* monoclinic TaSn₃S₄Se₄ (Pm): N12 (remark: doubtful: it includes the strain energy of another functional's geometry) formation enthalpy -0.44 eV/atom
* tetragonal ordered ZnS₀.₇₅Te₀.₂₅ (I4̄2m): SevenNet-l3i5 (machine-learned potential) formation enthalpy -0.69 eV/atom